Within HSE06 on r2SCAN geometries, an O atom (bonded to 1 In and 2 Zn; 2.85 Å from the defect) at an O vacancy holding two H (charge 0; as two H on metals; the missing O was bonded to 1 Ga and 2 Zn; nearest metals Ga at 1.8 Å, Zn at 2.0 Å, Zn at 2.8 Å, In at 2.9 Å and Ga at 3.7 Å) in InGaZnO₄ (amorphous, low density, 4.75 g/cm³) (remark: such values missed their lab check; a learned potential made the glass) is found to have a C_Q (e²qQ/h) of ¹⁷O of 5.71 MHz.